Compound & System & Theory & Remark & Elastic constant C11 [GPa] & Elastic constant C12 [GPa] & Elastic constant C13 [GPa] & Elastic constant C33 [GPa] & Elastic constant C44 [GPa] \\
\hline
wurtzite ZnO co-doped with Li (8.33% of cation sites) and In (8.33% of cation sites) & fully relaxed, single Zn$_{40}$Li$_4$In$_4$O$_{48}$ SQS, single domain & r²SCAN & not checked against measurements & 187 & 113 & 94 & 166 & 36 \\
Ga-doped wurtzite Al$_{0.67}$Sc$_{0.33}$N with Ga on 8.33% of cation sites & (0001) film, biaxial strain ε = -1%, one Al$_{28}$Sc$_{16}$Ga$_4$N$_{48}$ quasirandom cell, no domain walls & r2SCAN+rVV10 & not checked against measurements & 318 & 158 & 135 & 238 & 92 \\